DFT results

MgNb$_{2}$Ru$_{3}$ [P4/mmm] by DFT (r2SCAN) => density 9.078 g/cm^3, mean NN distance 2.678 Å, cell parameter a 3.154 Å, c-axis lattice parameter 9.439 Å, average of the 12 shortest interatomic distances from the Ru site 2.858 Å
MoPt$_{2}$ [Immm] by WC => theoretical band gap 0.0 eV
Fe$_{6}$SnSi [P4/mmm] by PET-OMat-S (machine-learned potential) => elastic stiffness c44 120.9 GPa, Poisson's ratio (Voigt–Reuss–Hill average) 0.320, speed of sound (longitudinal, polycrystalline) 5.271 km s⁻¹, transverse wave speed c$_{T}$ in a polycrystalline solid 2.711 km s⁻¹, Debye characteristic temperature from elastic data 392.8 K
Ba4Ge3O10 [I4/mmm], -1.5% uniaxial strain along [110] by hybrid DFT (HSE06) (remark: without LO-TO splitting) => highest phonon wavenumber at q = 0 (without LO–TO splitting) 609 cm-1
TaC (tantalum carbide) [Cmcm] by PET-MAD-S 1.6 (machine-learned potential) (remark: without LO-TO splitting) => highest phonon wavenumber at q = 0 (without LO–TO splitting) 620 cm-1
MoWAl [Cmcm] by r2SCAN+SOC => volume 15 Å³ per atom
Pt$_{2}$CuGa [P4/mmm] by hybrid DFT (HSE06) => formation energy per atom -0.6 eV per atom
LaSc$_{3}$N$_{4}$ [P$\bar{6}$m2] by DFT-PBEsol => formation energy per atom -1.6 eV per atom
Ca$_{2}$Zn$_{2}$SiAs [P$\bar{6}$m2] by PET-OMAD-S (machine-learned potential) (remark: without LO-TO splitting) => highest phonon wavenumber at q = 0 (without LO–TO splitting) 329 cm-1
Ba$_{2}$InO$_{4}$ [I4/mmm] by DFT-PBEsol => formation energy per atom -2.1 eV per atom
Mg$_{2}$Cd$_{3}$Se$_{5}$ [R$\bar{3}$m] by LDA (VWN) (remark: doubtful: the gap is so narrow that the bands may be crossed or inverted) => theoretical band gap 0.1 eV
half-Heusler HfRhSb by rSCAN => volume 21 Å³ per atom